Computed values

amorphous InGaO_x (In/Ga = 2/1), H atom (neighbours Ga at 1.77 Å (which has 4 O), In at 1.88 Å (5 O); nearest O at 2.21 and 2.34 Å) at interstitial H (charge -1; as H on metal; nearest metals Ga at 1.8 Å, In at 1.9 Å, Ga at 2.5 Å, Ga at 2.9 Å and Ga at 3.1 Å); HSE06 on r2SCAN geometries (remark: such values missed their lab check, which had only other elements; a learned potential made the glass; usually not the lowest form at this charge; the sign means little, as η is near 1); quadrupole coupling C_Q of ²H 0.039 MHz; field-gradient asymmetry η 0.99
amorphous InGaO_x (In/Ga = 1/1), H atom (of a hydroxyl; nearest O at 1.040 and 1.44 Å; its O has Ga at 1.89 Å (which has 4 O), In at 2.16 Å (5 O), In at 2.61 Å (6 O)) at interstitial H (charge +1; as a hydroxyl; nearest metals Ga at 2.4 Å, Ga at 2.7 Å, In at 2.8 Å, In at 2.8 Å and In at 2.8 Å); HSE06 on r2SCAN geometries (remark: such values missed their lab check, which had only other elements; a learned potential made the glass); quadrupole coupling C_Q of ²H 0.115 MHz; field-gradient asymmetry η 0.10
amorphous mixed oxide of indium, gallium and zinc in the atomic proportions 3:1:2, H atom (neighbours In at 1.83 Å (which has 4 O), Zn at 1.99 Å (4 O); nearest O at 2.49 and 2.53 Å) at an O vacancy with one H 2.8 Å away (charge -1; as H on metal; the missing O was bonded to 1 In, 1 Ga and 2 Zn; the metals nearest to the vacant site are Ga at 1.5 Å, In at 1.8 Å, Zn at 2.7 Å, Zn at 2.9 Å and Zn at 3.0 Å); HSE06 on r2SCAN geometries (remark: such values missed their lab check, which had only other elements; a learned potential made the glass; it may ionize in a larger cell; metals trap two of the electrons, and in HSE06 such forms are almost never as stable as charge +1); quadrupole coupling C_Q of ²H 0.041 MHz; field-gradient asymmetry η 0.52
amorphous GaZnO_x (Ga/Zn = 5/1), H atom (of a hydroxyl; nearest O at 0.966 and 1.94 Å; its O has Ga at 1.96 Å (which has 4 O), Ga at 2.04 Å (5 O)) at interstitial H (charge -1; as a hydroxyl; nearest metals Ga at 2.5 Å, Zn at 2.5 Å, Ga at 2.6 Å, Ga at 2.7 Å and Ga at 2.9 Å); r2SCAN meta-GGA (remark: such values missed their lab check, which had only other elements; a learned potential made the glass; metals trap two of the electrons); quadrupole coupling C_Q of ²H 0.285 MHz; field-gradient asymmetry η 0.07
amorphous mixed oxide of indium, gallium and zinc in the atomic proportions 3:1:1, H atom (of a hydroxyl; nearest O at 0.981 and 1.93 Å; its O has Ga at 1.96 Å (which has 6 O), In at 2.14 Å (5 O)) at an O vacancy holding two H (charge +2; as one H on metal and a hydroxyl; the missing O was bonded to 2 In and 1 Ga; nearest metals Ga at 1.7 Å, In at 2.3 Å, In at 2.9 Å, In at 3.3 Å and Zn at 3.4 Å); r2SCAN meta-GGA (remark: such values missed their lab check, which had only other elements; a learned potential made the glass; includes a lasting rearrangement of the glass); quadrupole coupling C_Q of ²H 0.243 MHz; field-gradient asymmetry η 0.11
amorphous Ga2O3, H atom (neighbours Ga at 1.62 Å (which has 3 O), Ga at 1.92 Å (4 O); nearest O at 2.38 and 2.64 Å) at an O vacancy holding one H (charge +1; as H on metal; the missing O was bonded to 3 Ga; nearest metals Ga at 1.9 Å, Ga at 2.0 Å, Ga at 2.4 Å, Ga at 2.8 Å and Ga at 3.6 Å); r2SCAN meta-GGA (remark: such values missed their lab check, which had only other elements; a learned potential made the glass); quadrupole coupling C_Q of ²H 0.071 MHz; field-gradient asymmetry η 0.25
amorphous mixed oxide of indium, gallium and zinc in the atomic proportions 1:3:6, H atom (neighbours Ga at 1.61 Å (which has 3 O), Zn at 2.08 Å (4 O); nearest O at 2.59 and 2.67 Å) at an O vacancy holding one H (charge +1; as H on metal; the missing O was bonded to 2 Ga and 2 Zn; nearest metals Zn at 1.8 Å, Ga at 1.9 Å, Ga at 2.4 Å, Zn at 2.4 Å and Ga at 3.5 Å); LAK on r2SCAN geometries (remark: such values missed their lab check, which had only other elements; a learned potential made the glass); quadrupole coupling C_Q of ²H 0.068 MHz; field-gradient asymmetry η 0.16
amorphous mixed oxide of indium, gallium and zinc in the atomic proportions 1:4:1, H atom (neighbours In at 1.90 Å (which has 4 O), In at 2.10 Å (5 O); nearest O at 2.48 and 2.63 Å) at interstitial H (charge -1; as H on metal; nearest metals In at 1.9 Å, In at 2.1 Å, Ga at 2.8 Å, In at 3.0 Å and Ga at 3.0 Å); LAK on r2SCAN geometries (remark: such values missed their lab check, which had only other elements; a learned potential made the glass; usually not the lowest form at this charge); quadrupole coupling C_Q of ²H 0.032 MHz; field-gradient asymmetry η 0.86
amorphous InZnO_x (In/Zn = 1/5), H atom (of a hydroxyl; nearest O at 0.968 and 1.93 Å; its O has Zn at 1.98 Å (which has 4 O), Zn at 2.01 Å (5 O), Zn at 2.14 Å (5 O)) at interstitial H (charge -1; as a hydroxyl; nearest metals Zn at 2.2 Å, Zn at 2.3 Å, Zn at 2.4 Å, Zn at 2.4 Å and Zn at 2.5 Å); r2SCAN meta-GGA (remark: such values missed their lab check, which had only other elements; a learned potential made the glass; metals trap two of the electrons, and in HSE06 such forms are almost never as stable as charge +1; includes a lasting rearrangement of the glass); quadrupole coupling C_Q of ²H 0.280 MHz; field-gradient asymmetry η 0.02
am-In2O3, H atom (neighbours In at 1.83 Å (which has 4 O), In at 2.13 Å (5 O), In at 2.39 Å (4 O); nearest O at 2.76 and 2.79 Å) at an O vacancy holding one H (charge +1; as H on metal; the missing O was bonded to 4 In; nearest metals In at 2.0 Å, In at 2.3 Å, In at 2.4 Å, In at 2.8 Å and In at 4.0 Å); r2SCAN meta-GGA (remark: such values missed their lab check, which had only other elements; a learned potential made the glass); quadrupole coupling C_Q of ²H 0.040 MHz; field-gradient asymmetry η 0.50
am-InGaZnO4, H atom (of a hydroxyl; nearest O at 0.978 and 1.76 Å; its O has In at 2.05 Å (which has 6 O), In at 2.12 Å (6 O)) at interstitial H (charge +1; as a hydroxyl; nearest metals Ga at 2.3 Å, In at 2.5 Å, Zn at 2.5 Å, In at 2.8 Å and In at 3.4 Å); LAK on r2SCAN geometries (remark: such values missed their lab check, which had only other elements; a learned potential made the glass; includes a lasting rearrangement of the glass); quadrupole coupling C_Q of ²H 0.244 MHz; field-gradient asymmetry η 0.10
amorphous In-Zn oxide (In:Zn = 5:1), H atom (neighbours In at 1.94 Å (which has 5 O), In at 1.99 Å (5 O); nearest O at 2.60 and 2.74 Å) at interstitial H (charge -1; as H on metal; nearest metals In at 1.9 Å, In at 2.0 Å, In at 2.9 Å, In at 3.1 Å and In at 3.3 Å); LAK on r2SCAN geometries (remark: such values missed their lab check, which had only other elements; a learned potential made the glass; usually not the lowest form at this charge; includes a lasting rearrangement of the glass); quadrupole coupling C_Q of ²H 0.046 MHz; field-gradient asymmetry η 0.30
amorphous mixed oxide of indium, gallium and zinc in the atomic proportions 1:2:1, H atom (of a hydroxyl; nearest O at 1.016 and 1.58 Å; its O has Ga at 1.87 Å (which has 4 O), Ga at 1.89 Å (5 O)) at interstitial H (charge +1; as a hydroxyl; nearest metals Ga at 2.3 Å, Ga at 2.6 Å, In at 2.7 Å, Ga at 2.8 Å and In at 3.0 Å); LAK on r2SCAN geometries (remark: such values missed their lab check, which had only other elements; a learned potential made the glass); quadrupole coupling C_Q of ²H 0.155 MHz; field-gradient asymmetry η 0.12
amorphous mixed oxide of indium, gallium and zinc in the atomic proportions 2:3:1, H atom (neighbours Ga at 1.61 Å (which has 4 O), In at 2.14 Å (4 O); nearest O at 2.45 and 2.47 Å) at an O vacancy holding one H (charge -1; as H on metal; the missing O was bonded to 1 In, 2 Ga and 1 Zn; nearest metals In at 1.6 Å, Ga at 2.0 Å, Ga at 2.1 Å, Zn at 2.7 Å and Ga at 3.5 Å); HSE06 on r2SCAN geometries (remark: such values missed their lab check, which had only other elements; a learned potential made the glass; it may ionize in a larger cell; metals trap two of the electrons, and in HSE06 such forms are almost never as stable as charge +1); quadrupole coupling C_Q of ²H 0.072 MHz; field-gradient asymmetry η 0.09
amorphous GaZnO_x (Ga/Zn = 1/1), H atom (neighbours Ga at 1.65 Å (which has 3 O), Zn at 1.78 Å (3 O); nearest O at 2.78 and 2.88 Å) at an O vacancy holding one H (charge +1; as H on metal; the missing O was bonded to 2 Ga and 1 Zn; nearest metals Zn at 1.9 Å, Ga at 2.0 Å, Ga at 3.1 Å, Zn at 3.3 Å and Zn at 3.5 Å); LAK on r2SCAN geometries (remark: such values missed their lab check, which had only other elements; a learned potential made the glass); quadrupole coupling C_Q of ²H 0.074 MHz; field-gradient asymmetry η 0.23
amorphous GaZnO_x (Ga/Zn = 1/5), H atom (neighbours Zn at 1.67 Å (which has 3 O), Zn at 1.76 Å (3 O); nearest O at 2.90 and 3.04 Å) at an O vacancy holding two H (charge +2; as one H on metal and a hydroxyl; the missing O was bonded to 4 Zn; nearest metals Zn at 1.9 Å, Zn at 1.9 Å, Zn at 2.3 Å, Zn at 2.9 Å and Zn at 3.1 Å); r2SCAN meta-GGA (remark: such values missed their lab check, which had only other elements; a learned potential made the glass); quadrupole coupling C_Q of ²H 0.046 MHz; field-gradient asymmetry η 0.68